{"formula": "a-InGaZnO4 obtained at a quenching rate of 270 K ps⁻¹", "case": "In atom (bonded to 6 O; 3.93 Å from the defect) at an O vacancy holding one H (charge +1; as H on metal; the missing O was bonded to 1 In and 2 Zn; nearest metals Zn at 1.8 Å, In at 2.2 Å, Zn at 2.3 Å, In at 2.8 Å and Ga at 3.1 Å)", "xc": "LAK on r²SCAN geometries", "remark": "such values missed their lab check, which had only other elements; a learned potential made the glass; includes a lasting rearrangement of the glass", "¹¹⁵In quadrupolar coupling constant C_Q [MHz]": -211}